Simulation summary

Within r2SCAN+rVV10, a free-standing (001) film of 6 cation layers cut from monoclinic (P21/c) Hf0.5Zr0.5O2 (Hf and Zr in alternate planes, with 2 H2O taken up on each face per 27 Å² cell) (remark: not checked against measurements; sensitive to the arrangement of H) is found to have an interlayer spacing between cation layers 1 and 2 (numbered from the surface with the higher vacuum level) of 2.628 Å, an interlayer spacing between cation layers 2 and 3 (numbered from the surface with the higher vacuum level) of 2.603 Å, an interlayer spacing between cation layers 3 and 4 (numbered from the surface with the higher vacuum level) of 2.605 Å, an interlayer spacing between cation layers 4 and 5 (numbered from the surface with the higher vacuum level) of 2.602 Å and an interlayer spacing between cation layers 5 and 6 (numbered from the surface with the higher vacuum level) of 2.625 Å. Within transition-state theory on rev-vdW-DF2//r2SCAN+rVV10, the reaction APTES → C9H22NO3Si* + H* (by C-H scission; APTES = (3-aminopropyl)triethoxysilane) on W(110) (clean surface) (surface cell area 1.13 nm², p = 10 Pa) (remark: this method missed its lab check on sticking probabilities; with estimated vibrations) is found to have an activation energy of the reaction from the adsorbed state, from the local Arrhenius slope at 250 °C of 0.27 eV, a base-10 logarithm of the unimolecular rate constant from the adsorbed state in s⁻¹ at 250 °C of 10.2, a log10 of the backward rate constant (s⁻¹) at 250 °C of 4.0 and a decadic logarithm of the reaction probability per incident molecule at 250 °C of 0.0. Within HSE06 ΔSCF on r2SCAN+rVV10 geometries, an In atom (in C2H6In; bonded to 2 C, and to 2 O of the surface) of the adsorbed product of the step O-H* + InMe3 → O-InMe2* + CH4 on α-cristobalite SiO2(101) slab with single (Q3) silanols at a coverage of 4.9 nm⁻² (areal coverage of 0.61 per square nanometer) (remark: its lab check passed, but had no case like this; its calibration, in a metal, may not carry over; the product may have lower forms) is found to have an EB(In 3d5/2) (adsorbate-free surface E_vac = 0, calibrated to one experimental line) of 450.48 eV. Within r2SCAN+rVV10, a nonpolar o-phase (Pbcn) HfO2 (111) film with 5 layers of metal ions and vacuum on both sides (indexing cell 4.9 Å × 5.7 Å × 5.2 Å, H2O uptake of 4 per 48 Å² per side) (remark: not checked against measurements; some molecules are loosely bound and turn easily; sensitive to the arrangement of H) is found to have an interlayer spacing between cation layers 1 and 2 (numbered from the surface with the higher vacuum level) of 3.025 Å, an interlayer spacing between cation layers 2 and 3 (numbered from the surface with the higher vacuum level) of 3.029 Å, an interlayer spacing between cation layers 3 and 4 (numbered from the surface with the higher vacuum level) of 3.025 Å and an interlayer spacing between cation layers 4 and 5 (numbered from the surface with the higher vacuum level) of 3.030 Å. Ta_Al at the Σ5 (310)[001] STGB of CsCl-type RuAl (on an Al site at a distance of 0.9 Å from the grain boundary plane, 1 solute atom per 0.84 nm² of boundary) was studied in r2SCAN (remark: not checked against measurements), where its impurity segregation energy with respect to a substitutional lattice site in bulk RuAl (negative if bound) equals 1.06 eV. the reaction ScCl2* → ScCl* + Cl* on Al/Sc-terminated Al3Sc(111) was studied in optB88-vdW//rev-vdW-DF2 (remark: the same calculation in rev-vdW-DF2 missed its lab check; the top lies below the separated reactants or products), where its forward activation barrier from the adsorbed reactant equals 0.88 eV. the gas-phase reaction HfF4(NH3) → HfF4 + NH3 was studied in CCSD(T)//PBE0-D3(BJ) (remark: not checked against measurements), where its DH_298 (bond dissociation enthalpy) equals 99.3 kJ mol⁻¹. Within RPBE, a single Mo adatom on Mo(110), with half a layer of O in threefold hollows (2×1) (surface reaction allowed) (remark: the same calculation in r2SCAN+rVV10 missed its lab check; it reacts with the surface, and a lower structure may well be missing) is found to have an energy gain on adsorption of an isolated atom, E(slab) + E(free atom) − E(adatom/slab) of 3.63 eV. Mo diffusion by exchange with a vacancy in Ti5Si3 in P63/mcm (Ti-site substitutional–vacancy pair, vacancy also on the Ti site) was studied in RPBE on r2SCAN geometries (remark: not checked against measurements), where its Eb(solute–vacancy), with Eb > 0 for attraction equals 0.05 eV. Within ωB97M-V//r2SCAN+rVV10, adsorbed BH3 on the Si0.5Ge0.5(100)-2×1 surface with singly H-terminated dimers (one H per dimer atom) (undissociated, 0.82 molecules/nm²) (remark: not checked against measurements; one random arrangement of the alloy) is found to have an adsorption energy using one-half the total energy of free B2H6 as the zero of 0.25 eV. Os(i) in Si (charge +1, spin 1/2, about D2d symmetry, nucleus: Si with 4 Si at 2.36 to 2.38 Å and 1 Os at 2.75 Å, 2.75 Å from the atom with the most spin, mean of 2 alike) was studied in r2SCAN on HSE06 geometries (remark: sensitive to the k-mesh; rough, as it's sensitive to the k-mesh; the isotropic part lacks core polarization), where its Si-29 contact hyperfine constant equals 8.95 MHz and its ²⁹Si anisotropic HFCC A_aniso (A∥ = A_iso + 2A_aniso) equals -1.23 MHz. Within RPBE, H2S on an initially clean (110) surface of NiAl (undissociated, 1.08 molecules/nm²) is found to have a minimum S-Ni distance between adsorbate S and surface Ni of 2.35 Å. Within r2SCAN-D4/SMD//B3LYP-D4, aqueous-phase Si–O bond scission in the SiO2 cluster model SiF3-OSiH3 by HF in the presence of HCl (1 M pre-complexed etchant, +3 explicit H2O, associative route) (remark: this method missed its lab check) is found to have a ΔG of the product complex vs. separated reactants (25 °C) of 25.4 kJ mol⁻¹. Within r2SCAN + transition-state theory with r2SCAN vibrations, an adsorbed Si atom on C49 ZrSi2(021) with Si termination (non-reconstructed surface) (remark: this method missed its lab check on pure metals' adatoms; another, rearranged cut of this plane is lower; this ideal face wouldn't be stable in equilibrium) is found to have a lg D_defect (D in cm²/s, 300 °C, along [100]) of -4.3. The etch step *GaCl + *N + HF(g) + H2O(g) → *GaCl-F + *N-H + H2O(g) (HF splitting its H-F bond over GaCl and N, with H2O as the proton's relay) on GaN(0001), with three Cl for every four top Ga atoms (N site, starting N-Ga bonds (Å): 1.93, 1.94, 1.95, 1.98, cell 1.05 nm²) was studied in ωB97M-V//r2SCAN+rVV10 (remark: not checked against measurements; a higher saddle may lie on the way; other bonds change too; the polar slab has an unscreened field; the saddle covers only a later part of the step), where its activation barrier relative to the adsorbed state equals 1.97 eV, its energy of the TS referenced to the separated reactants equals 0.69 eV and its max_(i<j) (Ej − Ei) along the reaction path, including desorption equals 1.97 eV. The F(O)–V(N) center in sinoite (Si2N2O) (charge +1, spin 1/2, about C1 symmetry, nucleus: F with 1 Si at 1.66 Å, part of the defect, 3.23 Å from the atom with the most spin) was studied in PBEsol on HSE06 geometries (remark: this charge is never the stable one), where its ∫(ρ↑ − ρ↓) dV over the atom's Voronoi cell equals 0.019 electrons. the gas-phase ion-pair formation e⁻ + Se(NEtMe)(OH) → Se(NEtMe)⁺ + OH⁻ + e⁻ was studied in B2GP-PLYP-D3(BJ)//ωB97X-D3(BJ) (remark: not checked against measurements), where its thermochemical threshold Eth(0 K) equals 8.29 eV. Ge-Ge cleavage by HF2⁻(aq) in SiGe modeled as the GeH(GeH3)(SiH3)-GeH3 cluster (3 additional explicit water molecules, 1 M etchant, direct pathway without an adduct, not the lowest path found) was studied in ωB97M-V/C-PCM//B3LYP-D4 (remark: this method missed its lab check; ωB97M-V's barriers for Ge and SiGe are far above those from measured etch rates), where its effective activation Gibbs energy at 25 °C (maximum rise above the lowest preceding minimum, reactants included) equals 168.6 kJ mol⁻¹. Within r2SCAN+rVV10, methoxo(methyl)bis(methylcyclopentadienyl)hafnium adsorbed on a full inhibitor layer of pyridine (bound by pyridine → pyridine*; 2.5 per nm²) on bare Ru(0001) (1.57 nm² cell) is found to have a nearest-neighbour distance from the molecule's H to inhibitor C of 2.51 Å, a height of the precursor Hf atom above the topmost heavy atom of the undisturbed layer of 3.8 Å and a q_Bader of the adsorbed molecule of -0.01 e. Within r2SCAN + Boltzmann transport with a constant mean free path, BaTl2 in P63/mmc (r2SCAN structure) (remark: not checked against measurements) is found to have an orbital magnetoresistance with the field perpendicular to the current (three-axis average, field × mean free path = 100 T nm) of 6.4 %, an orbital magnetoresistance with the field perpendicular to the current (three-axis average, field × mean free path = 1000 T nm) of 140 %, an orbital LMR at B × MFP = 100 T nm (mean of three axes) of 2.2 % and an orbital LMR at B × MFP = 1000 T nm (mean of three axes) of 22 %. the TaSi2 (10-12) surface in P6422 (outer planes as cut: TaSi/Si/Si/Si at depths of 0.0/0.4/0.8/0.9 Å) was studied in r2SCAN+rVV10//rev-vdW-DF2 (remark: not checked against measurements), where its workfunction equals 4.4 eV. As measured, TaSi2 (P6222) has a work function of 4.71 eV (298 K). K hopping between interstitial positions in A-type La2O3 (path: the lowest for long-range travel within one plane, charge +1) was studied in r2SCAN (remark: not checked against measurements), where its minimum eigenvalue of ΔPij = Pij(saddle) − ⟨Pij(ground state)⟩, averaged over orientations, P being the elastic dipole tensor (positive for expansion) equals -1.7 eV, its intermediate principal value of the saddle-point elastic dipole tensor relative to the orientation-averaged ground state (positive = expansive) equals 4.6 eV and its highest principal value of the activation elastic dipole tensor (saddle point minus orientation-averaged ground state, positive for expansion) equals 25.5 eV. Si-doped polar orthorhombic (Pca2_1) ZrO2 with Si on 6.25% of the cation sites and uncompensated vacancies on 1.56% of the O sites (zero stress, single Zr30Si2O63 SQS, homogeneous polarization switching via Pbcm, O ions crossing the cation planes) was studied in LDA (remark: not checked against measurements), where its energy barrier to polarisation reversal, ΔEb equals 143.1 meV per formula unit, its total energy change on polarization reversal with the dopant configuration frozen equals 20.0 meV per formula unit and its c-axis spontaneous polarization, half the polarization change on switching equals 75.4 μC/cm². Within r2SCAN, Al hopping between interstitial positions in Ta2N in P-31m is found to have a Q_Bader(Al), lowest-energy state of 0.72 e, a magnetic moment of the aluminum atom in the minimum-energy configuration of 0.0 μB, a ground-state relaxation volume of 18.3 Å³, a minimum Al-Ta distance in the ground state of 2.37 Å and a minimum Al-N distance in the ground state of 2.72 Å. AlN (wurtzite), Mg content 16.7% and Ti content 16.7% of cation sites (stress-free, Al32Mg8Ti8N48 SQS supercell, one configuration) was studied in r2SCAN (remark: the same calculation in r2SCAN+rVV10 missed its lab check), where its kt² equals 10.9 %. Within transition-state theory on r2SCAN+rVV10, the reaction HCOOH → CHO2* + H* (by C-H scission, on the surface's metal atoms) on bare TiN(100) (1.16 nm² cell, gas at 10 Pa) (remark: this method missed its lab check on sticking probabilities; assumes that the H is carried off; with estimated vibrations) is found to have a log10(net TOF / s⁻¹) at 150 °C, without competing reactions of 0.2, a log10(net TOF / s⁻¹) at 250 °C, without competing reactions of 1.1, a log10(net TOF / s⁻¹) at 350 °C, without competing reactions of 0.9 and a log10(net TOF / s⁻¹) at 450 °C, without competing reactions of 0.8. An In atom (bonded to 5 O; 3.04 Å from the defect) at interstitial H (charge +1; as a hydroxyl; nearest metals Ga at 2.5 Å, Zn at 2.6 Å, In at 2.8 Å, In at 2.8 Å and In at 3.0 Å) in amorphous indium gallium zinc oxide with an atomic ratio of In:Ga:Zn = 2:2:1 was studied in r2SCAN (remark: not checked against measurements; a learned potential made the glass; without the cell's charged background, about 0.2 eV higher per unit of positive charge; with the core hole its sign may differ), where its ΔEB(In 1s, initial state) with respect to the pristine-film In average equals -0.17 eV and its initial-state ΔBE(In 1s) vs. the same atom without the defect equals 0.06 eV. An inhibitor layer of octylphosphonic acid (bound by OctPO3H2 → OctPO3H2*) on OH-terminated amorphous Al2O3 (7.2 OH nm⁻²) (in-plane cell area 1.11 nm², areal density of 0.9 molecules/nm²) was studied in transition-state theory on HSE06-D3(BJ)//r2SCAN+rVV10 (remark: r2SCAN+rVV10 missed its lab check on layers' densities and losses; one patch of a glass that a learned potential made; some protons have moved; the slab has a lower form), where its log10 of the molecular desorption rate constant in s⁻¹ at 150 °C equals -8.9, its log10 of the molecular desorption rate constant in s⁻¹ at 250 °C equals -2.9, its log10 of the molecular desorption rate constant in s⁻¹ at 350 °C equals 1.2 and its log10 of the molecular desorption rate constant in s⁻¹ at 450 °C equals 4.2. interstitial H in amorphous In-Ga-Zn-O with an In:Ga:Zn atomic ratio of 2:1:1 (mean over the 4 sites having 1 In and 1 Zn as neighbours) was studied in HSE06 (remark: a learned potential made the glass; probably too shallow; leaves out levels buried in the valence band), where its occupied Kohn-Sham level of H relative to the CBM, charge state -1 equals -1.66 eV. A loss peak (mostly the scissor of NH2 bonded to Si) in the infrared difference spectrum (after less before, reacting groups only, field normal to the surface, 20 cm-1 line width) of the step N-H* + SiMe2(NMe2)2 → N-SiMe2(NMe2)* + HNMe2 on (0001) surface of β-Si3N4 bearing 6.0 NH2 and 6.0 NH per square nanometer (cell area 1.5 nm²) was studied in r2SCAN+rVV10 (remark: not checked against measurements; the product may have lower forms), where its equivalent single-line IR intensity of the bleach (peak-height basis, per cell) equals 56 km/mol. Within ωB97M-V//ωB97X-D3(BJ), the gas-phase dissociative ionization e⁻ + InMe2(CH2tBu) → InMe2 + CH2tBu⁺ (rearranged) + 2 e⁻ (remark: not checked against measurements) is found to have a thermochemical threshold Eth(0 K) of 9.02 eV. pseudomorphic Rh on Ni(110) was studied in rev-vdW-DF2 (remark: the same calculation in r2SCAN+rVV10 missed its lab check on wetting), where its wetting energy per atom for monolayer 1 (relative to unstrained bulk metal, negative if wetting is favorable) equals 0.25 eV, its energy per atom to add ML 2, referenced to strain-free bulk metal equals 0.34 eV, its Δγ for the first monolayer, bulk-metal reference equals 0.46 J/m^2, its first-layer binding energy per atom with respect to isolated gas-phase atoms (positive if bound) equals 5.86 eV and its ΔE_bury per atom (first ML beneath one substrate layer) equals -0.07 eV.